Simulation summary

According to RPA+ on r2SCAN's orbitals, Li migration by the interstitial mechanism in BN (hexagonal, charge +1) (remark: this method missed its lab check) has a hopping barrier within the (0 0 1) plane of 0.44 eV.

At the DD-RSH-CAM level, H at an interstitial site (H<sub>i</sub>) in Ga<sub>6</sub>Ba<sub>2</sub>O<sub>11</sub> (space group #58) shows a (+/-) charge transition level above the VBM of 4.95 eV and a (+/-) charge transition level below the CBM of 1.33 eV.

According to r²SCAN, Zn on In's site next to a vacancy of In in zinc-blende InP (space group F-43m) (remark: Zn_In–v_In(0) can rearrange into a lower defect; the host may rearrange around Zn_In–v_In(0); Zn_In–v_In can rearrange into a lower defect) has a (0/3-) charge transition level above the VBM of 0.92 eV.

According to HSE, a chemically disordered alloy of ZnSnAs<sub>0.5</sub>P<sub>1.5</sub> (space group #122) has a calculated fundamental gap including spin–orbit effects of 1.43 eV and a calculated bowing parameter b of the energy gap of 0.11 eV.

At the r2SCAN with HSE06 band edges level, a C-for-O substitution (C<sub>O</sub>) in beta-MgSO<sub>4</sub> (crystallographic site 8d, x/a = 0.12, y/b = 0.07, z/c = 0.34) shows a (2+/+) charge transition level above the VBM of 2.51 eV, a (2+/+) charge transition level below the CBM of 5.33 eV, a (+/0) charge transition level above the VBM of 3.48 eV, a (+/0) charge transition level below the CBM of 4.36 eV, a (-/2-) charge transition level above the VBM of 5.45 eV and a (-/2-) charge transition level below the CBM of 2.39 eV.

According to HSE, an Er-for-Hg substitution (Er<sub>Hg</sub>) in HgCu<sub>2</sub>GeTe<sub>2</sub>Se<sub>2</sub> (space group #5) (remark: 4f levels left out) has a (+/0) charge transition level above the VBM of 0.42 eV and a (+/0) charge transition level below the CBM of 0.00 eV.

According to r2SCAN with HSE06 band edges, Zn vacancy in ZnPtF6 (space group R-3) (remark: further charges may be stable) has a 0–0 transition energy for electron capture starting from charge state -1 of 2.04 eV, a d<sub>FC</sub> (electron capture, initial charge state -1) of 0.82 eV, an average phonon energy for electron capture in charge state -1 of 65 meV, a HR factor S, lower limit (e⁻ capture, charge state -1) of 12.7, a classical activation energy for non-radiative electron capture by a centre of charge -1 of 0.46 eV and a peak emission energy E<sub>em</sub> for electron capture at charge -1 (if radiative) of 1.23 eV.

At the HSE level, the Si–vacancy complex (Si<sub>Hf</sub>–Va<sub>Hf</sub>) in monoclinic HfO<sub>2</sub> (remark: the host may rearrange around Si_Hf–v_Hf(0); Si_Hf–v_Hf can rearrange into a lower defect; the host may rearrange around v_Hf(0)) shows a binding energy of the complex for neutral pair from neutral constituents (positive if bound) of 1.03 eV.

According to HSE, the Ga<sub>2</sub>Ag<sub>2</sub>Te<sub>3</sub>S (110) surface (space group #5) (top layer Te, then Ga, Te and Ga, from the bulk band edges) has a CBM depth below vacuum of 4.12 eV.

According to r²SCAN, the C–Ge complex (C<sub>N</sub>–Ge<sub>Al</sub>) in wurtzite AlN has a metastable (-/2-) charge transition level above the VBM of 4.49 eV.

According to r2SCAN+U, the (001) surface of Ta2VO6 (space group P42/mnm) (ending in half a plane of VO2 over TaO2, from the bulk band edges) has a CBM depth below vacuum of 3.39 eV.

According to r²SCAN, the (100) surface of sinhalite (AlMgBO<sub>4</sub>) (top layer Mg, then 2 O) has a surface energy of 1.50 J m-2.

According to r²SCAN, the InCu<sub>2</sub>Y<sub>2</sub> (100) surface (space group #127) (top layer Y, then Cu) has a direction-averaged surface stress (tensile positive) of 0.9 N/m.

According to r²SCAN, the calcite CaCO<sub>3</sub> (10-11) surface (space group #167) (top layer a half layer of CaO<sub>2</sub>, then CO) has an energy of filled surface states above the top of the valence band of 0.37 eV, an unoccupied surface-state position below the conduction band edge of 0.31 eV and a direction-averaged surface stress (tensile positive) of 0.1 N/m.

According to r2SCAN with HSE06 band edges, a vacant Zn site (Va<sub>Zn</sub>) in Zn<sub>2</sub>Si<sub>2</sub>AsP<sub>3</sub> (space group #5) (remark: further charges may be stable) has a number of unpaired spins in charge state +2 of 0.00, a number of unpaired spins in charge state -1 of 1 and a number of unpaired spins in charge state -2 of 0.00.

According to r2SCAN with HSE06 band edges, Cu vacancy in CuGa2AsS2 (space group I-4m2) (in the growth that favours it most) has a formation energy ΔE<sub>f</sub> with the Fermi level at the center of the bandgap of 0.32 eV.

At the r2SCAN with HSE06 band edges level, a Mn-for-Mg substitution (Mn<sub>Mg</sub>) in MgMoO<sub>4</sub>·H<sub>2</sub>O (space group #2) shows a (2+/+) charge transition level above the VBM of 1.74 eV, a (2+/+) charge transition level below the CBM of 3.95 eV, a (+/0) charge transition level above the VBM of 2.61 eV and a (+/0) charge transition level below the CBM of 3.08 eV.

According to HSE, the Al<sub>4</sub>InAgSe<sub>8</sub> (001) surface (space group #5) (top layer AgAlSe<sub>2</sub>, then AlSe, from the bulk band edges) has an IP of 7.15 eV.

According to r2SCAN with HSE06 band edges, Ba vacancy in BaHfN2 (space group P4/nmm) (in the growth that favours it most) (remark: further charges may be stable) has an energy of formation for net charge -1 with the electron chemical potential at the VBM of 4.75 eV and an energy of formation for net charge -2 with the electron chemical potential at the VBM of 5.15 eV.

At the r²SCAN level, Al<sub>2</sub>Ca<sub>3</sub>As<sub>4</sub> (space group #15) shows a cell volume per atom of 24.2 Å³ per atom.

According to r2SCAN with HSE06 band edges, interstitial H in Ag4SiO4 (space group P42/n) has a number of unpaired spins in charge state +1 of 0.00, a number of unpaired spins in charge state 0 of 1 and a number of unpaired spins in charge state -1 of 0.00.

According to r²SCAN, the SnNiEr (001) surface (space group #62) (top layer Er, then NiSn) has a vacuum work function of 3.29 eV.

According to r²SCAN, the InAuYb (10-10) surface (space group #189) (top layer a half layer of InAuYb, then In) has a direction-averaged surface stress (tensile positive) of 0.6 N/m.

According to r2SCAN+rVV10, the ScSr<sub>3</sub>Sb<sub>3</sub> (100) surface (space group #14) (top layer SrSb, then Sr) has a surface energy of 0.64 J m-2.